First-principles data

Q: What does r²SCAN give for an In atom (bonded to 5 O at 2.08 to 2.31 Å) in low-density amorphous structure of InGaZnO$_{4}$ at 4.75 grams per cubic centimetre (pristine structure from quench run 4) (remark: such values missed their lab check, which had only other elements; a learned potential made the glass)?
A: The ¹¹⁵In quadrupolar coupling constant C_Q is 285 MHz and the asymmetry η$_{Q}$ of the quadrupole coupling tensor is 0.57.